Calculated properties

According to r²SCANh, SrCa₁₅Ge₁₆N₃₂ (space group #82) has a calculated band gap including spin-orbit coupling of 4.07 eV, a ρ of 4.54 g cm⁻³ and a formation energy with respect to competing phases of 11 meV atom⁻¹.

At the r2SCAN level, Sc2PdAg (space group P4/mmm) shows a ρ of 6.69 g cm⁻³, a formation energy with respect to competing phases of 3 meV atom⁻¹, an E_coh of 4.34 eV/atom and a density of states at the Fermi level of 0.71 per eV per atom.

According to the study of adsorption in HSE06 (starting from r²SCAN+rVV10's structures), a (112̄0)-oriented surface of BiScTe₃ (space group #160) has an energy of adsorption of CO from the Heyd–Scuseria–Ernzerhof (HSE06) functional of -0.63 eV.

According to r2SCAN, a (101̄)-oriented surface of Hf₂NiGe (space group #11) (remark: on (10−1), C next to Hf, H to Hf and Ni) has a r2SCAN E_act for CH₄_ads dissociation of 0.73 eV, a DFT-r2SCAN reaction barrier for CH₄ dissociation starting from the free molecule and clean surface of 0.517 eV, a r2SCAN dissociative adsorption energy of CH₄ (adjacent fragments) of -0.57 eV and an E_TS(CH₄ dissociation, r²SCAN) of 0.52 eV.